monoclinic HfO2 (P21/c, monoclinic), carbon substituting for oxygen neighboring the oxygen vacancy, most stable configuration on the diffusion path by PBEsol (remark: not checked against measurements) => relaxation volume (charge 0) 5.5 Å³